tetragonal In2 Ir2 Sr1 (space group I4/mmm), (1 0 0) surface plane, d_slab = 6.7 Å / r2SCAN / mean distance to the nearest neighbour 2.686 Å / distance between the film's outermost nuclei 4.726 Å / shortest distance between two atoms 2.407 Å
BaGa2O4 (space group Cc), Sn substituting for Ga (site 1 of 2), 1 in 8 / r2SCAN / substitution energy 2.02 eV